Calculations on K2SrCr2O8 (space group R-3m) with r²SCAN+rVV10 yield an average volume per atom of 15 Å^3/atom.

Calculations on hexagonal GaInO3 (space group P63/mmc) (temperature: 300, bands: hse06, carriers: electrons, doping: 19) with strained cells' stresses (r²SCAN) yield a longitudinal elastic modulus (AMSET input) of 309 GPa.

With r²SCAN's bands fitted to HSE06's (with spin-orbit coupling), we obtain for thallium indium disulfide-III (temperature: 600, bands: hse06, carriers: electrons, doping: 19) a SOC-included HSE06 gap of the input bands of 0.82 eV.

With r²SCAN, we obtain for trigonal Hf3Sc4Ge2N10 (space group P-3m1) an E_form of -1.6 eV/atom.